Computed values

CsLi4NbO5 in #2 / r2SCAN + SOC / spin splitting of the valence band 0.00 meV / α (VB spin splitting) 0.00 eV Å / SOC-induced conduction-band spin splitting 0.00 meV / conduction band spin splitting parameter α_c 0.00 eV Å
LiHfO(PO4) in #15 / r2SCAN + SOC / spin splitting of the valence band 0.00 meV / α (VB spin splitting) 0.00 eV Å / SOC-induced conduction-band spin splitting 0.00 meV / conduction band spin splitting parameter α_c 0.00 eV Å
C14H14MoO6 in #2 / r2SCAN + SOC / spin splitting of the valence band 0.00 meV / α (VB spin splitting) 0.00 eV Å / SOC-induced conduction-band spin splitting 0.00 meV / conduction band spin splitting parameter α_c 0.00 eV Å
K2LiMgCl5 in Cmc21 / r2SCAN + SOC / spin splitting of the valence band 0.00 meV / SOC-induced conduction-band spin splitting 0.00 meV
Rb2Ag2CaBr6 in C2/m / r2SCAN + SOC / spin splitting of the valence band 0.00 meV / α (VB spin splitting) 0.00 eV Å / SOC-induced conduction-band spin splitting 0.00 meV / conduction band spin splitting parameter α_c 0.00 eV Å
CsKPtH2 in #160 / r2SCAN + SOC / spin splitting of the valence band 230 meV / SOC-induced conduction-band spin splitting 28 meV
Rb5GaCl6 in #12 / r2SCAN + SOC / spin splitting of the valence band 0.00 meV / α (VB spin splitting) 0.00 eV Å / SOC-induced conduction-band spin splitting 0.00 meV / conduction band spin splitting parameter α_c 0.00 eV Å
Hg3HfTe2F6 in #164 / r2SCAN + SOC / spin splitting of the valence band 0.00 meV / α (VB spin splitting) 0.00 eV Å / SOC-induced conduction-band spin splitting 0.00 meV / conduction band spin splitting parameter α_c 0.00 eV Å
gallium sesquiselenide in #109 / r2SCAN + SOC / spin splitting of the valence band 0.00 meV / SOC-induced conduction-band spin splitting 0.00 meV / conduction band spin splitting parameter α_c 0.06 eV Å
ordered RuSb0.5As1.5 in #6 / r2SCAN + SOC / spin splitting of the valence band 33 meV / SOC-induced conduction-band spin splitting 24 meV
Y3AlS6 in #36 / r2SCAN + SOC / spin splitting of the valence band 0.00 meV / SOC-induced conduction-band spin splitting 0.00 meV
CsTlGeOSe2 in #12 / r2SCAN + SOC / spin splitting of the valence band 0.00 meV / α (VB spin splitting) 0.00 eV Å / SOC-induced conduction-band spin splitting 0.00 meV / conduction band spin splitting parameter α_c 0.00 eV Å